Migration of the W interstitial in MoSi<sub>2</sub> [I4/mmm, tetragonal] was studied in DFT-r2SCAN (remark: not checked against measurements; may not be converged with the cell's size), where its dissolution energy of W at the rate-limiting saddle point (reference: bulk tungsten) equals 9.45 eV.
the gas-phase reaction Si(OMe)3(OSiMe3) → Si(OMe)3 + OSiMe3 was studied in a collision-limit estimate on ωB97M(2)//PBE0-D3(BJ) (remark: not checked against measurements), where its log10 of the upper-bound first-order rate constant (s⁻¹) in the high-pressure limit at 200 °C equals -46.4, its log10 of the upper-bound first-order rate constant (s⁻¹) in the high-pressure limit at 300 °C equals -34.8 and its log10 of the upper-bound first-order rate constant (s⁻¹) in the high-pressure limit at 400 °C equals -26.6.
Within ωB97X-D3(BJ), IrH(CO)<sub>4</sub> + CH<sub>3</sub> → Ir(CO)<sub>4</sub> + CH<sub>4</sub> (abstraction, gas phase) is found to have a Hirshfeld stockholder charge on the first product's iridium atom of -0.04 e, a r(C–H) for the bond formed in the second product of 1.10 Å, a Mayer bond index for the C-H bond formed in the second product of 1.00 and a net charge on C in the second product from Hirshfeld population analysis of -0.17 e.
The Va<sub>In</sub>–N<sub>O</sub> center in InGaZnO<sub>4</sub> [P2/m, monoclinic] (Ga and Zn ordered in rows, charge 0, spin 1, on the In site with 6 O at a mean 2.19 Å and the O site with 1 Ga and 3 In at a mean 2.15 Å, about C1 symmetry, nucleus: O with 2 Ga at 1.87 to 2.19 Å and 2 Zn at 1.95 to 1.97 Å, 3.06 Å from the atom with the most spin) was studied in r²SCAN on HSE06 geometries, where its atomic spin population (Voronoi partitioning) equals 0.023 electrons.